Task: estimate the r²SCAN result for A15 Nb$_3$Te.
Answer: density 9.20 g/cm³, energy above competing phases 43 meV/atom and states at Fermi level 0.51 per eV per atom

Q: What does r²SCAN+rVV10 give for Y$_2$In$_2$Se$_5$ in P$\bar{3}$m1?
A: The shear modulus is 17 GPa and the Young's modulus is 43 GPa.

Q: What does r²SCAN+rVV10 give for Ca$_2$Pd$_3$ in R$\bar{3}$m?
A: The magnetic moment is 0.0 μB/atom.

Task: estimate the HSE result for Mg$_2$HgCdS$_4$ in I$\bar{4}$2m.
Answer: formation energy -1.0 eV/atom

Q: What does r²SCAN give for Sr$_2$Ge in Fm$\bar{3}$m?
A: The magnetic moment is 0.0 μB/atom.

Q: What does Meep, on r²SCAN give for V$_7$Mo in R$\bar{3}$m?
A: The contrast of the mask's dense lines is 92.0 % and the mask's difference in best focus between two pitches is 16.2 nm.

Q: What does HSE give for YbSe$_2$ in I4/mcm (temperature: 300)?
A: The lattice thermal conductivity along c at 300 K by the Boltzmann equation in HSE06 is 2.33 W/(m K).

Q: What does Boltzmann equation in r²SCAN+U give for YMoO3 in Pnma (remark: without scattering by spins)?
A: The mean lattice thermal conductivity in r2SCAN+U at 300 K is 2.00 W/(m K).

Q: What does r²SCAN give for Na$_7$Cd in Fm$\bar{3}$m?
A: The London penetration depth without defects in r2SCAN, with any correction for spin-orbit coupling is 46 nm, the coherence length without defects in r2SCAN, with any correction for spin-orbit coupling is 2819 nm, the product of λ and the phonons' mean square energy is 33 meV² and the logarithmic mean energy of the phonons that couple in r2SCAN, with any correction for spin-orbit coupling is 5.3 meV.

Q: What does r²SCAN, from the Fermi surface give for Ag$_3$Sb in Fm$\bar{3}$m?
A: The mean plasma frequency is 3.55 eV.

Task: estimate the r²SCAN with the coupling to phonons result for Zr$_4$BN$_2$ in Cmcm.
Answer: Sommerfeld coefficient γ in r2SCAN 6.29 mJ/(mol K²)

Task: estimate the r²SCAN result for Sr$_3$Nb$_5$O$_{15}$ in C2/m.
Answer: density 5.12 g/cm³, energy above competing phases 28 meV/atom, cohesive energy 6.59 eV/atom and states at Fermi level 0.16 per eV per atom

Q: What does r²SCAN give for Mg2Si2AsP3 in C2?
A: The lattice thermal conductivity in its best direction at 300 K by the Boltzmann equation in r2SCAN is 22.32 W/(m K).

Q: What does time-dependent r²SCAN give for ZrFeSi in Pnma?
A: The main peak of electron energy loss by TDDFT is 19.4 eV.

Q: What does r²SCAN give for ordered Cd$_{0.75}$Zn$_{0.25}$S in I$\bar{4}$2m?
A: The volume is 24 Å³/atom.

Q: What does r²SCAN+rVV10 give for Sb$_2$TeBr in R$\bar{3}$m?
A: The lattice thermal conductivity along a at 300 K by the Boltzmann equation in r2SCAN is 2.86 W/(m K), the lattice thermal conductivity along b at 300 K by the Boltzmann equation in r2SCAN is 2.86 W/(m K), the lattice thermal conductivity along c at 300 K by the Boltzmann equation in r2SCAN is 0.41 W/(m K), the free path beyond which half of the heat is carried at 300 K by the Boltzmann equation in r2SCAN is 15.2 nm, the mean lattice thermal conductivity with one isotope of each element at 300 K by the Boltzmann equation in r2SCAN is 2.06 W/(m K) and the share of the heat-carrying phonons' scattering that is by four-phonon collisions at 300 K by the Boltzmann equation in r2SCAN is 13.0 %.